formula & space group & case & functional & remark & result \\
\hline
C$_{2}$H$_{5}$ on hydroxylated α-Al$_{2}$O$_{3}$(0001) with 15.3 bridging OH per nm² & - & not dissociated, surface concentration 0.73E14 cm-2 & rev-vdW-DF2//r2SCAN+rVV10 & not checked against measurements & adsorption energy (negative if bound) -0.29 eV \\
amorphous Si$_{3}$N$_{4}$, surface groups: 4.3 NH$_{2}$/nm² + 4.3 NH/nm² & - & reaction [CH3O3S]* + Ru(EtCp)2 → EtCp* + [CH3O3S]Ru(EtCp) (Ru(EtCp)2 = bis(ethylcyclopentadienyl)ruthenium) at a full inhibitor layer of methanesulfonic acid (bound by MeSO3H + NH2* → CH3SO3* + NH3; 3.4 per nm²), less one molecule per cell,, 1.16 nm² periodic slab, gas held at 10 Pa & transition-state theory on rev-vdW-DF2//r2SCAN+rVV10 & not checked against measurements; from a constrained structure, not a true saddle; its edge-sharing tetrahedra may be unusually reactive; one patch of a glass that a learned potential made; the slab has a lower form; with estimated vibrations & log10 k$_{fwd}$ (k$_{fwd}$ in s⁻¹, adsorbed reactant) at 250 °C -36.7 \\
Rh_Ti in a-Ti$_{47}$N$_{33}$O$_{20}$ & - & mean value over the sites sampled & PBEsol on r2SCAN geometries & not checked against measurements; a learned potential made the glass & substitutional energy with respect to bulk rhodium and bulk titanium 3.30 eV \\
CH$_{2}$C(C)C(CH$_{2}$)O* dissociation into CH$_{2}$CO* and CH$_{2}$CC* on Ru(10$\bar{1}$1) & - & - & RPBE//rev-vdW-DF2 & - & transition-state energy relative to the adsorbed reactant 0.49 eV \\
IrO2 & P42/mnm & rutile-type structure, in tension along [100], other stresses relaxed & r2SCAN & this method missed its lab check; run without spin, though a magnetic state lies lower at the highest stress & ideal tensile strength (first maximum of the true stress) 54.3 GPa; ideal strength normalized by Young's modulus 0.525 \\
Σ9 (221) symmetric tilt grain boundary about the [1$\bar{1}$0] axis in CsCl-type NiAl with Ni in place of Al & - & segregant areal density 1.35 nm^-2 & RPBE & not checked against measurements; a lower structure may exist & segregation energy relative to the equivalent site in bulk NiAl (negative if bound), most stable site -0.25 eV \\
gas-phase reaction Cr(CO)5(CNMe) → Cr(CO)5 + CNMe & - & CNMe: methyl isocyanide & ωB97M-V//PBE0-D3(BJ) & this method missed its lab check & bond strength as the dissociation enthalpy at T = 298 K 175.6 kJ/mol; reaction free energy at 298 K and 1 bar 128 kJ/mol; reaction free energy at 500 K and 1 bar 93 kJ/mol; reaction free energy at 700 K and 1 bar 58 kJ/mol \\
wurtzite AlN & P63mc & interstitial Na, charge +1 & PBEsol & - & distance between Na and its 3 nearest N neighbours 2.09 angstrom; stretching force constant between sodium and each of its 3 nearest nitrogen atoms 6.4 eV/Å²; distance between Na and its 3 nearest Al neighbours 2.20 angstrom; stretching force constant between sodium and each of its 3 nearest aluminum atoms 7.7 eV/Å²; d(Na–N) for the 4th–6th nearest N atoms 2.30 angstrom; bond-stretching force constant k between Na and its 4th through 6th closest N atoms 1.8 eV/Å² \\